Computed values

compound & space group & case & method & remark & result \\
\hline
Ru5V4Zr & No. 123 & - & GAM & - & theoretical bandgap 0.00 eV \\
NbSe2 & No. 187 & point defect Ti_Nb (site 3 of 3), 1 in 12 & rVV10 & - & ΔE_sub -0.35 eV \\
Ag3Al2Cu(1 1 0) & No. 99 & 4.3 Å film & DFT-PBEsol & - & surface energy per unit area 1.12 J/m2 \\
Y2SSeH2 & P-3m1 & (11-20) surface, 5.6 Å film & r2SCAN+rVV10 & - & theoretical bandgap 2.09 eV \\
AlGaS2Se & Cc & - & r2SCAN+D3(BJ) & doubtful: it includes the strain energy of another functional's geometry & E_form -1.01 eV/atom \\
Bi5Hf4Sb3 & No. 42 & - & DFT-HSE06 & doubtful & near-Fermi-level density of states (DOS, window half-width ≈ 0.4 eV) 0.298 states/eV per atom \\
Ga7Al3 & C2/m & (110) surface, 7.7 Å film & DFT-PBEsol & - & surface energy per unit area 0.73 J/m2 \\
Cr3V8W & No. 12 & - & DFT-r2SCAN & - & bulk modulus B_0 218 GPa \\
Co7Ge3Si3Zr4 & No. 160 & point defect Si_Co^{×} (6-fold site), 34-atom cell & optPBE-vdW & - & near-Fermi-level density of states (DOS, window half-width ≈ 0.4 eV) 0.653 states/eV per atom \\
Cd2SeTe2Zn(0 1 0) & No. 8 & 4.4 Å film & MACE-MPA-0 (machine-learned potential) & - & surface energy per unit area 0.16 J/m2 \\
Ti4SnSiN2 & P-6m2 & Cl substituting for N, 1 in 8 & DFT-r2SCAN & - & lattice constant a 3.105 Å; doped-site bond distance d_avg, averaged over the 6 nearest neighbours 2.334 Å; relative change in mean atomic volume 3.529 % \\
MgBe2S3 & Cc & (010) surface, 16.4 Å film & HLE17 & - & CBM depth below vacuum 3.11 eV \\
BaLu2O5Sr2Te & No. 107 & - & DFT-r2SCAN & - & conduction-band effective mass 0.46 m_0 \\
Bi2Ni4Sb2Zr3 & No. 121 & - & GAM & - & volume per atom 21.5 Å^3/atom \\
Mg3Pd & No. 185 & point defect V_Pd^{×}, 24-atom cell, Mg-rich & DFT (LDA) & - & defect formation energy 0.64 eV \\
Mo2NbSSe5 & No. 8 & sheet, 1 layer & BEEF-vdW & - & near-Fermi-level density of states (DOS, window half-width ≈ 0.2 eV) 0.431 states/eV per atom \\
Pd4Sb4Sr3 & No. 71 & point defect Pd_i^{×}, 33-atom cell, from the pure elements & MACE-MPA-0 (machine-learned potential) & - & defect formation energy -0.11 eV \\
Fe4GaIr2Ru2Ti4Zn3 & No. 42 & - & MACE-MPA-0 (machine-learned potential) & - & E_form -0.38 eV/atom \\
Cu2GdGe2 & No. 139 & - & DFT-HSE06 & - & theoretical bandgap 0.00 eV \\
Al3NiRh2 & No. 164 & point defect V_Al^{×} (8-fold site), 36-atom cell, from the pure elements & DFT-PBEsol & - & defect formation energy 2.43 eV \\
Ga3In2P3S3 & No. 6 & point defect V_Ga^{×} (next to 4 P), 33-atom cell, from the pure elements & r2SCAN+D4 & doubtful: it includes the strain energy of another functional's geometry & defect formation energy 5.01 eV \\
Cr2O3(0 1 0) & No. 71 & 5.8 Å film & DFT-PBEsol & not the ground state & magnetic moment 1.20 μB/atom \\
AgAl5Ga2 & No. 12 & point defect V_Ga^{×}, 32-atom cell & DFT-PBEsol & - & near-Fermi-level density of states (DOS, window half-width ≈ 0.4 eV) 0.370 states/eV per atom \\
Hf2CrN3 & Immm & - & MACE-MPA-0 (machine-learned potential) & without LO-TO splitting & maximum zone-center phonon frequency (no LO-TO splitting) 511 cm^-1 \\